Computed values

Sb2S5 [P21/c]; at 0 K, the Pockels tensor; maximum r_ij^S: 0.00 pm/V; clamped n³r/ε in the optimal direction (ε parallel to the applied field): 0.00 pm/V; maximum n³r (clamped): 0.00 pm/V
Ag4AsPS6 [Cm]; at 0 K, r²SCAN; maximum r_ij^S: 8.24 pm/V; maximum n³r (clamped): 186.2 pm/V; clamped n³r/ε in the optimal direction (ε parallel to the applied field): 13.90 pm/V
KNaSb2Se4 [P1]; at 0 K, r²SCAN+rVV10; maximum r_ij^S: 29.64 pm/V; maximum n³r (clamped): 678.3 pm/V; clamped n³r/ε in the optimal direction (ε parallel to the applied field): 51.16 pm/V
K2TaNbO6 [R3m]; at 0 K, r²SCAN; maximum r_ij^S: 58.20 pm/V; maximum clamped electro-optic figure of merit n³r: 628.0 pm/V; maximum ratio of clamped n³r to the dielectric constant in the field direction: 11.53 pm/V
YCu3Sc2S6 [R3]; at 0 K, r²SCAN; maximum r_ij^S: 4.62 pm/V; maximum ratio of clamped n³r to the dielectric constant in the field direction: 10.34 pm/V; maximum clamped electro-optic figure of merit n³r: 120.1 pm/V
Sb2Se5 [Ama2]; at 0 K, r²SCAN+rVV10; maximum r_ij^S: 27.99 pm/V; maximum n³r (clamped): 767.7 pm/V; clamped n³r/ε in the optimal direction (ε parallel to the applied field): 34.96 pm/V
Na2SbAsSe4 [C2]; at 0 K, r²SCAN+rVV10; maximum r_ij^S: 77.18 pm/V; maximum n³r (clamped): 1823.1 pm/V; clamped n³r/ε in the optimal direction (ε parallel to the applied field): 49.42 pm/V
KAgTa2Si4O14 [P21]; at 0 K, r²SCAN; maximum r_ij^S: 3.58 pm/V; maximum ratio of clamped n³r to the dielectric constant in the field direction: 1.36 pm/V; maximum clamped electro-optic figure of merit n³r: 21.4 pm/V
LaAgSn2(P2S6)2 [P1]; at 0 K, r²SCAN; maximum r_ij^S: 18.20 pm/V; maximum clamped electro-optic figure of merit n³r: 316.5 pm/V; maximum ratio of clamped n³r to the dielectric constant in the field direction: 12.35 pm/V
Ba2InNbO6 [P4mm]; at 0 K, r²SCAN+rVV10; maximum r_ij^S: 12.67 pm/V; maximum n³r (clamped): 118.3 pm/V; clamped n³r/ε in the optimal direction (ε parallel to the applied field): 3.60 pm/V
rhombohedral perovskite KNbO3; at 0 K, r²SCAN; maximum r_ij^S: 40.46 pm/V; maximum clamped electro-optic figure of merit n³r: 427.4 pm/V; maximum ratio of clamped n³r to the dielectric constant in the field direction: 14.65 pm/V
Ag2Cd2GaAsTe6 [Cm]; at 0 K, r²SCAN; maximum r_ij^S: 15.48 pm/V; maximum n³r (clamped): 485.7 pm/V; clamped n³r/ε in the optimal direction (ε parallel to the applied field): 35.06 pm/V
Ag4SbPS6 [Cm]; at 0 K, r²SCAN; maximum r_ij^S: 10.55 pm/V; maximum n³r (clamped): 234.9 pm/V; clamped n³r/ε in the optimal direction (ε parallel to the applied field): 12.27 pm/V
Al2WN4 [I-42d]; at 0 K, r²SCAN; maximum r_ij^S: 0.39 pm/V; maximum ratio of clamped n³r to the dielectric constant in the field direction: 0.45 pm/V; maximum clamped electro-optic figure of merit n³r: 4.7 pm/V
Sr7Pb2Be6Ti8O31 [P2]; at 0 K, r²SCAN; maximum r_ij^S: 58.42 pm/V; maximum clamped electro-optic figure of merit n³r: 697.1 pm/V; maximum ratio of clamped n³r to the dielectric constant in the field direction: 6.32 pm/V
NaBaTiTaO6 [R3m]; at 0 K, r²SCAN+rVV10; maximum r_ij^S: 80.30 pm/V; maximum clamped electro-optic figure of merit n³r: 935.8 pm/V; maximum ratio of clamped n³r to the dielectric constant in the field direction: 8.20 pm/V